DFT results

## AgBS2 [I-42d]
MACE-MPA-0 (machine-learned potential) results
heat of formation: -0.23 eV atom⁻¹